Calculated properties

Calculations on the neutral La vacancy (VLa) (next to 1 Ge, 2 S and 3 Te) in La8GeTe4S3 (#166) (32-atom supercell) with DFT-r2SCAN yield a density of states within about 0.4 eV of the Fermi level of 0.425 states/eV per atom.

Calculations on the neutral Ga vacancy (VGa) in Ta5GaSi2 (#140) (32-atom supercell) with SCAN+rVV10 yield a density of states within about 0.4 eV of the Fermi level of 0.411 states/eV per atom.

Calculations on LiSc4AgZn2 (#12) with WC yield a density of states within about 0.4 eV of the Fermi level of 1.041 states/eV per atom.

Calculations on the neutral Zr vacancy (VZr) (next to 8 Fe and 6 Zr) in Zr3Fe2Rh (#123) (24-atom supercell) with DFT-PBEsol yield a density of states within about 0.4 eV of the Fermi level of 0.688 states/eV per atom, a spin polarisation near the Fermi level of 1.26 %, a net spin moment of the cell of 0.101 μB and a largest spin moment on one atom of 0.028 μB.